1. orthorhombic TiSiO4 (Pmn2_1): rigid-ion Morse (force field) mean atomic volume 9.4 Å^3/atom
2. cubic La3BePS4 (P-43m): PET-OMAD-S (machine-learned potential) mean atomic volume 24.9 Å^3/atom